Simulation summary

compound; symmetry; system; method; result
lautite (CuAsS); Pnma, No. 62; substitutional Mn impurity at the Cu site, 1 in 8; HSE; "average DOS within approximately ±0.4 eV of the Fermi level 0.084 states/eV per atom; spin polarisation near the Fermi level -2.46 %; net spin magnetic moment per cell 4.846 μ_B; maximum local spin moment 4.370 μ_B"
Ti2GaN; P63/mmc; Hg substituting for Ga, 1 in 8; LDA; average DOS within approximately ±0.4 eV of the Fermi level 0.444 states/eV per atom
MgScCuZn; F-43m, No. 216; neutral Zn antisite on the Sc site, 32-atom cell; HSE; average DOS within approximately ±0.4 eV of the Fermi level 0.426 states/eV per atom
MgPd2Cu; P4/mmm; neutral B interstitial, 32-atom cell; HISS; average DOS within approximately ±0.4 eV of the Fermi level 0.185 states/eV per atom